DFT results

## Na2LiAlP2 (Cmce)
HSE06 results
theoretical lowest direct bandgap: 2.66 eV

## Cu5 O10 P2 (P-1)
r2SCAN+U results
theoretical lowest direct bandgap: 1.99 eV

## Ce1 Rb1 Te2 (R-3m)
r2SCAN+rVV10 results
theoretical lowest direct bandgap: 1.01 eV

## Na2ZrO3 (sodium zirconate) (C2/c)
HSE06 results
theoretical lowest direct bandgap: 5.53 eV
theoretical energy gap including spin-orbit interaction: 5.43 eV
crystal density: 4.24 g/cm3
energy relative to the most stable decomposition products: 52 meV/atom
observed: Na2ZrO3 (hexagonal): density 4 g/cm³

## CsV3O8 (cesium trivanadate) (P21/m)
HSE06 results
theoretical lowest direct bandgap: 3.57 eV
theoretical energy gap including spin-orbit interaction: 3.45 eV

## Sr12Al14O33 (S12A7) (I-4)
HSE06 results
theoretical lowest direct bandgap: 2.84 eV

## Ca6 Hf1 O8 (Fm-3m)
HSE06 results
theoretical lowest direct bandgap: 5.85 eV
theoretical energy gap including spin-orbit interaction: 5.80 eV

## chalcopyrite cadmium germanium phosphide
r2SCANh results
theoretical lowest direct bandgap: 1.79 eV
crystal density: 4.60 g/cm3
energy relative to the most stable decomposition products: -19 meV/atom
observed: band gap 1.72 eV (chalcopyrite), density 4.48 g/cm³ (chalcopyrite)

## Li1 Nb1 O6 Pr2 (P21/c)
HSE06 results
remark: 4f levels left out
theoretical lowest direct bandgap: 5.18 eV
theoretical energy gap including spin-orbit interaction: 5.02 eV

## Bi3 O7 Ta1 (C2221)
HSE06 results
theoretical lowest direct bandgap: 3.54 eV
theoretical energy gap including spin-orbit interaction: 3.03 eV
crystal density: 9.36 g/cm3
energy relative to the most stable decomposition products: 25 meV/atom
observed: Bi3 O7 Ta1 (phase not stated): density 9.327 g/cm³ (from XRD lattice parameters)

## O6 Sn2 Zr1 (Pbcn)
HSE06 results
theoretical lowest direct bandgap: 4.33 eV
theoretical energy gap including spin-orbit interaction: 4.33 eV

## As2 Ba5 O2 (Ima2)
HSE06 results
theoretical lowest direct bandgap: 1.82 eV